DFT results

We ran HSE06 hybrid DFT on Al3B4N7 (space group R3m) (at 2.5 GPa) and found that its theoretical bandgap energy is 4.39 eV.
When Te (space group Pm-3m) (at 3 GPa) is calculated with DFT (PBEsol), the theoretical bandgap energy is 0.00 eV. As measured, Te (hexagonal, P3121) at ambient pressure has a band gap of 0.33 eV.
When cesium tin chloride (space group I4/mcm) is calculated with PBEsol0, the theoretical bandgap energy is 1.97 eV. Measurements on CsSnCl3 (phase not stated) find a band gap of 2.8 eV.
We ran SCAN on CoMnNiTl (space group F-43m) (on the lattice of MnCoNiSn) and found that its theoretical bandgap energy is 0.00 eV.
When BrCl5Cs2Pb2 (space group Amm2) is calculated with HSE06 hybrid DFT, the theoretical bandgap energy is 2.95 eV.
When AlLaSi (space group I4_1md) is calculated with HSEsol, the theoretical bandgap energy is 0.00 eV.
When Mg3PbSeTe3 (space group Pmm2) is calculated with HSE06 hybrid DFT, the theoretical bandgap energy is 1.89 eV.
We ran HSE06 hybrid DFT on NiPd2Sc3 (space group P4/mmm) (-3% uniaxial strain along [110], other dimensions held) and found that its theoretical bandgap energy is 0.00 eV.
When GeTiO4 (space group Cc) (on the lattice of GeSiO4) is calculated with r²SCAN+D3(BJ), the theoretical bandgap energy is 4.69 eV.
When zircon-type LuVO4 (space group I41/amd) is calculated with HSE06 hybrid DFT, the theoretical bandgap energy is 4.59 eV. Measurements on it find a band gap of 3.8 eV (single crystal).
We ran LC-ωPBE on CdNaP (space group F-43m) and found that its theoretical bandgap energy is 5.42 eV.
We ran r2SCAN meta-GGA on Mg2S3SeZn2 (space group P3m1) (-1% uniaxial strain along [11-20]) and found that its theoretical bandgap energy is 2.42 eV.